{"compound": "Ni", "space_group": "Fm-3m", "system": "Y on Ni's site", "method": "RPBE", "remark": "this method missed its lab check", "elastic dipole P, with P_ij = P δ_ij (positive for expansion of the host) [eV]": 16.1}